Simulation summary

## Sc₃Sn [P6₃/mmc, hexagonal]
r2SCAN results
formation energy from the elements: -0.51 eV atom⁻¹

## Al₂SnO₅ [Pnnm, orthorhombic]
r2SCAN results
formation energy from the elements: -2.54 eV atom⁻¹